Calculated properties

Q: What does r²SCAN+rVV10 give for P42/nmc-phase Hf0.5Zr0.5O2 whose cation sites are 3.12% Zn and whose O sites are 1.56% vacant, the vacancies compensating the dopant (coherent with the (001) plane of the polar phase at 0% biaxial strain, in its own most stable orientation, one SQS supercell (Zr16Hf15ZnO63))?
A: The mean bond length of O is 2.131 Å.